First-principles data

compound, symmetry, method, calculated band gap [eV]
monoclinic FeZrBr6, "C2/c, monoclinic", HSE06, 3.07
orthorhombic W11MoO36, "Pmmm, orthorhombic", HSE06, 1.59